{"formula": "Cd4MgSeTe4", "sg": "R3m", "xc": "HSE12s", "calculated minimum direct energy gap [eV]": 1.450}
{"formula": "AlAg4", "sg": "C2/m, monoclinic", "xc": "SCAN", "electronic density of states near the Fermi level (within about 0.2 eV) [states/eV per atom]": 0.272}
{"formula": "LuYPAsO8", "sg": "I-4m2, tetragonal", "case": "keeping the YLuVAsO8 lattice", "xc": "r2SCAN", "nearest-neighbor distance averaged over all atoms [Å]": 1.744, "average of the 4 shortest interatomic distances from the P site [Å]": 1.555}
{"formula": "Ag5CuNi2", "sg": "P2/m, monoclinic", "xc": "PET-OMat-S (machine-learned potential)", "cell volume per atom [A^3/atom]": 15.3}